Computed values

| Crystal | Symmetry | System | Functional | Remark | Result |
|---|---|---|---|---|---|
| indium gallium oxide (amorphous, 2 In per 1 Ga) | - | O atom (neighbours In at 2.03 Å (which has 6 O), In at 2.07 Å (5 O), In at 2.15 Å (6 O); 2.72 Å from the defect) at an O vacancy holding one H (charge +1; as H on metal; the missing O was bonded to 2 In and 2 Ga; nearest metals Ga at 1.8 Å, Ga at 2.6 Å, In at 2.7 Å, Ga at 3.5 Å and Ga at 3.5 Å) | LAK ΔSCF on r2SCAN geometries | not checked against measurements; a learned potential made the glass; includes a lasting rearrangement of the glass; without the cell's charged background, about 0.2 eV higher per unit of positive charge | O 1s core-level binding energy shift relative to the O average in the defect-free film -0.38 eV |
| amorphous 3:1:1 indium-gallium-zinc oxide | - | O atom (neighbours Zn at 1.89 Å (which has 4 O), In at 2.19 Å (6 O), In at 2.21 Å (5 O), In at 2.27 Å (5 O); 3.0 Å from the defect) at an O vacancy (charge 0; the missing O was bonded to 3 In and 1 Zn; nearest metals In at 2.0 Å, In at 2.1 Å, Zn at 2.5 Å, In at 2.7 Å and Zn at 2.9 Å) | LAK ΔSCF on r2SCAN geometries | not checked against measurements; a learned potential made the glass; it may ionize in a larger cell | O 1s core-level binding energy shift relative to the O average in the defect-free film -0.30 eV |
| TiN(001)–monoclinic HfO2(010)–TiN(001) sandwich structure | - | O atom (bonded to 3 Hf at 2.02 to 2.13 Å; 2.7 Å from the defect's centre; 4.5 Å into the monoclinic HfO2(010) from the electrode's outer plane) at interstitial C (2.1 Å into the monoclinic HfO2(010) from the electrode's outer plane) in a stack | LAK ΔSCF on r2SCAN geometries | atoms' shifts narrowly missed their lab check; one small model of the interface; the stack has a lower, rebuilt form; includes a wider rearrangement of the stack; atoms move off their sites | O 1s CLS vs. the same atom with the defect absent -1.23 eV |
| SiO2 on polar GaN surfaces | - | added O atom (bonded to 1 H at 0.97 Å and 2 Ga at 1.99 to 2.01 Å; 0.6 Å into the amorphous SiO2 from the interface at the Ga face (0001) of GaN) at a Ga dangling bond (backed by three N) with added OH (charge 0; 0.4 Å into the amorphous SiO2 from the interface at the Ga face (0001) of GaN) in a stack | HSE06 ΔSCF | atoms' shifts narrowly missed their lab check; one small model of the interface | ΔEB(O 1s) referenced to the average line position inside the a-SiO2 layer without the defect -0.15 eV |
| indium gallium oxide (amorphous, 1 In per 1 Ga) | - | O atom (of those within 4 Å) whose 1s level changes most at an O vacancy holding one H (charge +1) | r2SCAN ΔSCF | not checked against measurements; a learned potential made the glass; without the cell's charged background, about 0.2 eV higher per unit of positive charge; some sites aren't minima in HSE06; some sites include a lasting rearrangement of the glass | chemical shift of the O 1s binding energy with respect to its average in the defect-free film, averaged over the 3 O atoms bound to 3 In and 1 Ga 0.44 eV; O 1s core-level shift (CLS) averaged over the 4 sites with 4 In as bonded neighbours and referenced to the mean O binding energy in the defect-free film 0.02 eV; chemical shift of the O 1s binding energy with respect to its average in the defect-free film, averaged over the 3 O atoms bound to 1 In and 2 Ga 0.05 eV |
| hydroxylated α-cristobalite SiO2(101) (single silanols, 4.9 OH/nm²) | - | O atom (in Cl2H2O2V; bonded to H and V; accepting an H bond from O; one of 2 alike) of the adsorbed product of the step O-VOCl2* + H2O → O-VCl2(OH)2* (earlier: VOCl3 binds at O-H and loses Cl as HCl), coverage 0.61 per nm² | HSE06 ΔSCF on r2SCAN+rVV10 geometries | not checked against measurements; the product may have lower forms | O 1s XPS chemical shift referenced to the O atom bonded to V in the free VOCl3 molecule -1.08 eV |
| a-Al2O3/a-InGaZn4O7 stack | - | O atom (bonded to 3 Al at 1.73 to 1.82 Å; 3.3 Å from the defect's centre; 4.1 Å into the amorphous Al2O3 from the interface) at an O vacancy with 2 N in place of 2 O beside it (charge +5; spin moment 1 μB; 0.9 Å into the amorphous Al2O3 from the interface) in a stack | PBEsol ΔSCF on HSE06 geometries | atoms' shifts narrowly missed their lab check; one small model of the interface; the mean of any spin-split line; includes a wider rearrangement of the stack; atoms move off their sites | ΔEB(O 1s) referenced to the average line position inside the a-Al2O3 layer without the defect 1.50 eV |
| gallium zinc oxide (amorphous, 2 Ga per 1 Zn) | - | O atom (neighbours Ga at 1.87 Å (which has 3 O), Ga at 1.88 Å (5 O), Ga at 1.98 Å (5 O); 3.06 Å from the defect) at an O vacancy (charge 0; the missing O was bonded to 3 Ga; nearest metals Ga at 1.4 Å, Ga at 1.6 Å, Ga at 2.0 Å, Zn at 3.4 Å and Ga at 3.5 Å) | r2SCAN ΔSCF | not checked against measurements; a learned potential made the glass | O 1s core-level binding energy shift relative to the O average in the defect-free film -0.52 eV |
| amorphous 1:4:1 indium-gallium-zinc oxide | - | O atom (neighbours Ga at 1.90 Å (which has 5 O), Zn at 1.99 Å (3 O), In at 2.20 Å (5 O), In at 2.22 Å (5 O); 2.56 Å from the defect) at interstitial H (charge -1; as H on metal; nearest metals Zn at 1.8 Å, In at 1.9 Å, Ga at 2.9 Å, Zn at 2.9 Å and In at 3.1 Å) | r2SCAN ΔSCF | not checked against measurements; a learned potential made the glass; usually not the lowest form at this charge; without the cell's charged background, about 0.2 eV higher per unit of positive charge | O 1s core-level binding energy shift relative to the O average in the defect-free film -0.67 eV |
| amorphous In-Zn oxide (In:Zn = 2:1) | - | O atom (of those within 4 Å) whose 1s level changes most at an O vacancy (charge +2) | r2SCAN ΔSCF | not checked against measurements; a learned potential made the glass; without the cell's charged background, about 0.2 eV higher per unit of positive charge; some sites aren't minima in HSE06; some sites include a lasting rearrangement of the glass | O 1s XPS binding-energy shift from the element's mean in the defect-free film (35-site average) 0.23 eV; ΔBE(O 1s) relative to the O mean in the defect-free film (min of 35 sites) -0.95 eV; O 1s core-level shift (CLS) from the mean O 1s BE of the defect-free film, maximum across 35 sites 1.03 eV; chemical shift of the O 1s binding energy with respect to its average in the defect-free film, averaged over the 4 O atoms bound to 2 In and 1 Zn 0.00 eV; chemical shift of the O 1s binding energy with respect to its average in the defect-free film, averaged over the 3 O atoms bound to 2 In and 2 Zn 0.10 eV; O 1s core-level shift (CLS) averaged over the 4 sites with 3 In as bonded neighbours and referenced to the mean O binding energy in the defect-free film 0.17 eV |
| β-Ga2O3 | #12 | magnesium–gallium defect pair (Mg_{Ga}–Ga_{i}), charge 0, on the Ga site with 6 O at 1.94 to 2.08 Å, atom: O with 3 Ga at 1.91 to 1.93 Å and 1 Mg at 2.23 Å, 2.2 Å from the defect | PBEsol ΔSCF on r2SCAN geometries | such values missed their lab check | O 1s core-level shift relative to the same site in the perfect crystal -0.73 eV; ΔEB(O 1s) relative to the perfect-crystal O site average -0.62 eV |
| a-ZrO2/a-SiO2 stack | - | O atom (bonded to 1 H at 0.97 Å and 3 Zr at 2.16 to 2.37 Å; bonded to the added H; 4.5 Å into the amorphous ZrO2 from the interface) at interstitial H (charge +1; 4.6 Å into the amorphous ZrO2 from the interface) in a stack | PBEsol ΔSCF on HSE06 geometries | atoms' shifts narrowly missed their lab check; one small model of the interface | O 1s CLS vs. the same atom with the defect absent 2.19 eV; ΔEB^initial(O 1s) vs. the same atom without the defect 1.41 eV; contribution of final-state screening to the oxygen 1s XPS shift compared with the same atom without the defect 0.78 eV |